Simulation summary

ωB97X-D3(BJ) predicts that the gas-phase reaction of Ni(PF3)3 with CH3CH2I giving the oxidative-addition product Ni(C2H5)I(PF3)3 has a Hirshfeld charge on the Ni in the first reactant of -0.19 e, a C-I distance (reacting bond in the second reactant) of 2.13 Å, a C-I Mayer bond order (reacting bond in the second reactant) of 1.03 and a Hirshfeld charge on the C at the reaction site in the second reactant of -0.08 e.